Simulation summary

Task: estimate the rMS-RPBEl result for MoH3F3 [R3m] (at 4 GPa).
Answer: computed smallest direct gap 3.510 eV

Task: estimate the r²SCAN+D3(BJ) result for C6H8O4 [P1] (at a pressure of 2 GPa) (remark: doubtful).
Answer: hole mass (harmonic mean over directions) 3.725 m_e